According to DFT (r2SCAN), the GaCaBaF7(001) surface (#13) (terminated by 3 F over Ba) has a γ_surf of 0.34 J m⁻².

According to r²SCAN with HSE06 band edges, N replacing O in palmierite-type V2Ba3O8 (Wyckoff 6c, x = 0, y = 0, z = 0.33, in the chemical potential limit that most favors the defect) (remark: further charges may be stable) has a defect formation enthalpy with the Fermi energy at midgap of 1.94 eV.

At the DFT (r2SCAN) level, the (110) surface of magnetite (Fe3O4) (#227) (terminated by half a plane of FeO2 over Fe2O2) shows a γ_surf of 1.23 J m⁻².

At the r²SCAN with HSE06 band edges level, Ga replacing Ge in rutile GeO2 (under the most favorable growth conditions for the defect) (remark: further charges may be stable) shows a defect formation enthalpy with the Fermi energy at midgap of 0.69 eV.